Computed values

According to r2SCAN, substitutional Mn solute on the Ga site at the (0001) growth fault (I1) in gallium(III) nitride (GaN) (P6₃mc) (charge state -1) has a Bader charge on Mn at the site closest to the fault plane of 1.31 e, a nearest-neighbor distance of Mn on the site nearest the fault plane of 2.062 Å, a QTAIM charge of Mn at a site remote from the fault of 1.31 e and a nearest-neighbor distance of Mn far from the fault of 2.063 Å.
According to r2SCAN+rVV10, one Mn atom on free-standing monolayer 1H-WS2 with one S vacancy in the upper face (where it lands from above) has an atoms-in-molecules (AIM) charge on Mn of 0.62 e, a Hirshfeld moment on Mn of 3.89 Bohr magnetons, a total spin moment of the cell of 3 Bohr magnetons and a minimum Mn–W distance of 2.64 Å.
According to r2SCAN+rVV10, one manganese atom on an unsupported 1T-phase TiS₂ monolayer with one sulfur vacancy on the upper side (adsorbed from above) has an atoms-in-molecules (AIM) charge on Mn of 1.13 e, a Hirshfeld moment on Mn of 4.17 Bohr magnetons, a total spin moment of the cell of 1 Bohr magnetons, a minimum Mn–S distance of 2.26 Å and a minimum Mn–Ti distance of 2.92 Å.
At the r2SCAN level, Mn on Rh's site at the top of the slip by 1/6[11-2] on (111) in Rh (Fm-3m) shows a Bader charge on Mn at the site closest to the fault plane of 0.89 e, a nearest-neighbor distance of Mn on the site nearest the fault plane of 2.63 Å, a QTAIM charge of Mn at a site remote from the fault of 0.90 e, a nearest-neighbor distance of Mn far from the fault of 2.681 Å and a V_rel (far from the fault) of 0.0 Å^3.
According to r2SCAN, manganese on the silver sublattice at the γ_us configuration for (111) slip by 1/6[11-2] in elemental silver (Ag) (Fm-3m) has a Bader charge on Mn at the site closest to the fault plane of 0.81 e, a nearest-neighbor distance of Mn on the site nearest the fault plane of 2.818 Å, a QTAIM charge of Mn at a site remote from the fault of 0.81 e, a nearest-neighbor distance of Mn far from the fault of 2.888 Å and a V_rel (far from the fault) of -1.1 Å^3.
According to r2SCAN, Mn_Ti at the (001) stacking fault in titanium disilicide (TiSi₂) (Fddd) (fault vector 1/4[110], cell axes ordered b < a < c) has a Bader charge on Mn at the site closest to the fault plane of 0.38 e, a nearest-neighbor distance of Mn on the site nearest the fault plane of 2.506 Å, a QTAIM charge of Mn at a site remote from the fault of 0.38 e, a nearest-neighbor distance of Mn far from the fault of 2.5 Å and a V_rel (far from the fault) of -5.4 Å^3.
According to r2SCAN, Mn migration by the vacancy mechanism in NiAl (Pm-3m) (on Ni's site, paired with a vacancy of Ni) has a QTAIM charge of Mn in the ground-state configuration of -0.62 e, a Mn magnetic moment in the lowest-energy configuration of 3.23 Bohr magnetons, a defect-induced volume change upon relaxation, lowest-energy state of 1.9 Å^3, a nearest manganese-aluminum separation in the lowest-energy state of 2.55 Å and a nearest manganese-nickel separation in the lowest-energy state of 2.81 Å.
According to r2SCAN, Mn migration by the vacancy mechanism in RuAl (Pm-3m) (on Al's site, paired with a vacancy of Al) has a net Bader charge of the Mn atom in the transition state of 0.76 e, a magnetic moment of Mn at the transition state of 3.52 Bohr magnetons, a V_rel (saddle point) of 2.3 Å^3 and a closest Mn-Ru contact in the saddle-point configuration of 2.36 Å.